crystal	space group	method	result
strontium magnesium telluride (SrMg<sub>5</sub>Te<sub>6</sub>)	C2/m	PET-MAD-S 1.6 (machine-learned potential)	B<sub>0</sub> 44 GPa
Mo-Ir-Co compound Mo<sub>2</sub>IrCo	P4/mmm	vdW-DF-cx	volume per atom 13.7 Å^3/atom